DFT results

Hf0.5Zr0.5O2, orthorhombic Pbca, antipolar, V_O site fraction 3.12%, uncompensated, clamped to the polar phase's (111) plane at +2% biaxial strain, in its own lowest orientation, one quasi-random Hf16Zr16O62 cell by r2SCAN+rVV10 (remark: not checked against measurements) → energy relative to the polar Pca21 film -9.8 meV per formula unit
indium zinc oxide (amorphous, 1 In per 2 Zn), Zn atom (bonded to 4 O; 3.07 Å from the defect) at an O vacancy with one H 2.5 Å away (charge -1; as H on metal; the missing O was bonded to 1 In and 3 Zn; the metals nearest to the vacant site are In at 1.6 Å, Zn at 1.8 Å, Zn at 1.8 Å, Zn at 2.1 Å and In at 3.4 Å) by HSE06 on r2SCAN geometries (remark: such values missed their lab check; a learned potential made the glass; it may ionize in a larger cell; metals trap two of the electrons, and in HSE06 such forms are almost never as stable as charge +1) → quadrupole coupling C_Q of ⁶⁷Zn 15.3 MHz
wurtzite AlN (P63mc), Co on Al's site, charge +1, spin 5/2, about C3v symmetry by DD-PBE0 on HSE06 geometries → net spin on all the Al atoms 0.14 electrons, net spin on all the Co atoms 3.16 electrons, net spin on all the N atoms 1.70 electrons
aqueous cleavage of the Si-H bond of Si-H at a corner of a ten-atom cage cut from silicon and capped with H, as on a (111) face (a cluster model of silicon) by OH⁻ with N(CH3)4⁺, 3 further explicit waters, etchant at 1 mol/L, its parts already together, associative path by ωB97M-V/SMD//B3LYP-D4 (remark: this method missed its lab check) → electronic energy of the reactant complex relative to the separated reactants -35.4 kJ/mol, electronic energy of the first transition state relative to the separated reactants (Si-O forms) -15.0 kJ/mol, electronic energy of the first intermediate relative to the separated reactants (adduct) -47.0 kJ/mol, electronic energy of the second transition state relative to the separated reactants (Si-H breaks) 8.9 kJ/mol, electronic energy of the second intermediate relative to the separated reactants (with the bond broken and a new group on the center) -2.7 kJ/mol, electronic energy of the third transition state relative to the separated reactants (H transfer) 0.1 kJ/mol